First-principles data

Formula  Symmetry  System  Theory  Remark  Result
V<sub>3</sub>Se<sub>2</sub>  #139  -  rVV10  -  bulk modulus 69 GPa
CdSn3O4  Pmm2  on the lattice of MgSn3O4  CAM-B3LYP  -  calculated smallest direct gap 4.111 eV
Y<sub>2</sub>Se<sub>2</sub>Te  #164  at the lattice parameters of Y<sub>2</sub>S<sub>2</sub>Te  r2SCAN-L  -  calculated band gap 1.36 eV
InAl<sub>2</sub>N<sub>3</sub>  #164  +1% strain applied along the [1-100] axis  DFT (PBEsol)  without LO-TO splitting  top optical phonon 696 cm-1
ScAu<sub>4</sub>  #87  -  HSE06 hybrid DFT  -  calculated band gap 0.00 eV
MgCd<sub>3</sub>TeS<sub>3</sub>  #8  -  DFT (PBEsol)  -  calculated band gap 1.23 eV
B20 RuGe  #198  -1% strain applied along the [110] axis  DFT (PBEsol)  -  volume 14.0 Å³/atom
2H-WTe<sub>2</sub>  -  +1.6% [0001] uniaxial strain, lateral dimensions fixed  r2SCAN+rVV10  -  mean distance to the nearest neighbour 2.724 Å; shortest distance from Te to its first shell of neighbours 2.724 Å; longest distance from Te to its first shell of neighbours 2.724 Å